Calculations on Al on Si's site in ZrSiO4 (I41/amd) (net spin 1 μB at charge 0 and 0 μB at charge -1) with r2SCAN (remark: the same atoms are lower as another defect) yield a mass-weighted atomic displacement between the relaxed 0 and -1 charge states of 0.70 amu^½ Å and a max. atomic displacement, 0/-1 of 0.03 angstrom. Calculations on the reaction Ti(cyclo[CCHCHCHCH])(CH3)2(Cp)* → Ti(CH3)2(Cp)* + cyclo[CCHCHCHCH]* on Si-terminated C49-TiSi2(021) (axes a < c < b) with rev-vdW-DF2 (remark: this method missed its lab check; DFT didn't follow the whole path) yield a reaction barrier measured from the adsorbed reactant of 1.13 eV. With PBEsol on HSE06 geometries, we obtain for the (V$_{\mathrm{Al}}$ + Si$_{\mathrm{Al}}$) complex in w-aluminum nitride (charge -1, spin 1/2, about C1 symmetry, nucleus: Si with 4 N at 1.68 to 1.81 Å, part of the defect, 5.02 Å from the atom with the most spin) a spin density integrated over the atom's Voronoi cell of 0.000 electrons. Calculations on an Ge atom inserted into amorphous Ti$_{42}$Si$_8$N$_{50}$ (initial guess: largest voids, structure relaxed, mean across sites) with PBEsol on r2SCAN geometries (remark: not checked against measurements; a learned potential made the glass; an estimate, as the glass settled further at some sites; the glass settled further at some sites) yield a solution energy relative to bulk Ge of 0.52 eV. With r2SCAN+rVV10, we obtain for the etch reaction CuCl2(s) + PF3(g) → CuCl2(PF3)(g) of bulk CuCl2 (C2/m) an overall reaction energy per removed atom of 1.15 eV. With HSE06 on r2SCAN geometries, we obtain for a Zn atom (bonded to 4 O; 2.43 Å from the defect) at an O vacancy (charge +2; the missing O was bonded to 1 In and 3 Zn; nearest metals Zn at 2.2 Å, Zn at 2.4 Å, Zn at 2.4 Å, In at 2.6 Å and Zn at 3.1 Å) in amorphous In-Zn-O with In:Zn = 1:3 (remark: such values missed their lab check; a learned potential made the glass) a ⁶⁷Zn quadrupolar coupling constant C_Q of 45.1 MHz. With harmonic transition-state theory on rev-vdW-DF2, we obtain for the elementary step SiH$_3$N(CH$_3$)$_2$* → SiH$_2$N(CH$_3$)$_2$* + H* on CoSi(100) (Co/Si termination) precovered with 1.9 cyclopentadienyl (Cp) per nm² (lateral cell area: 1.56 nm²) (remark: this method missed its lab check on clean surfaces' barriers; it may split as it lands; may be too fast, as any rise to the separated fragments isn't counted) a log10 of the rate constant of the forward reaction in s⁻¹ at 200 °C of 13.0, a log10 of the rate constant of the forward reaction in s⁻¹ at 300 °C of 13.1 and a log10 of the rate constant of the forward reaction in s⁻¹ at 400 °C of 13.1. With DD-r2SCAN, we obtain for Ga on As's site next to Te on As's site in zinc-blende GaAs (F-43m) (in its lowest form at each charge) a minimum eigenvalue of the elastic dipole tensor P(q = -1), electron chemical potential at the VBM (positive for a defect that expands the host) of 8.0 eV, a P$_2$ (principal elastic dipole components ordered P$_1$ ≤ P$_2$ ≤ P$_3$, positive = expansive), q = -1, E$_F$ = E$_{VBM}$ of 8.2 eV and a P$_1$ in the -1 charge state for E$_F$ = E$_v$ (elastic dipole principal values ordered P$_1$ ≥ P$_2$ ≥ P$_3$, positive for dilatation of the crystal) of 8.4 eV. Calculations on V migration by the vacancy mechanism in Ta2AlC (P63/mmc) (on Al's site, paired with a vacancy of Al) with PBEsol on r2SCAN geometries (remark: the same calculation in r2SCAN missed its lab check) yield an extrinsic diffusion activation energy (fixed vacancy concentration) of 1.17 eV. With HSE06 (partly with r2SCAN force constants) + T-matrix and Boltzmann transport, we obtain for the point defect C$_{\mathrm{O}}$ in β-gallium oxide (C2/m) (3-coordinated O site (2 tetrahedral Ga neighbours), q = -1, spin-polarized with 1 unpaired electron, phonon–free-carrier scattering excluded, N$_{defect}$ = 1×10²⁰ cm⁻³) (remark: the same calculation in r2SCAN missed its lab check on dopants that give free carriers; the defect's scattering is probably a little low; leaves out scattering by the defect's spin or reorientation) a mean defect scattering rate of 1.5 THz phonons of 0.41 ns⁻¹, a mean defect scattering rate of 2 THz phonons of 1.9 ns⁻¹, a mean defect scattering rate of 3 THz phonons of 18 ns⁻¹, a mean defect scattering rate of 4 THz phonons of 45 ns⁻¹ and a mean defect scattering rate of 6 THz phonons of 37 ns⁻¹. With r2SCAN with semicore states, we obtain for an In atom (bonded to 5 O at 2.10 to 2.23 Å) in amorphous In-Zn oxide (In:Zn = 2:1) (defect-free, quenched sample 8) (remark: such values missed their lab check, which had only other elements; a learned potential made the glass) a ¹¹⁵In quadrupole coupling C_Q (eQV_zz/h) of 305 MHz. Calculations on an O atom (bonded to 2 In and 1 Ga; 3.65 Å from the defect) at an O vacancy (charge 0; the missing O was bonded to 4 In; nearest metals In at 1.7 Å, In at 2.2 Å, In at 2.4 Å, In at 2.8 Å and In at 3.3 Å) in amorphous In-Ga-O with In:Ga = 3:1 with r2SCAN (remark: such values missed their lab check; a learned potential made the glass; it may ionize in a larger cell) yield a C_Q(¹⁷O) of 5.36 MHz and an asymmetry parameter of the nuclear quadrupole interaction of 0.13.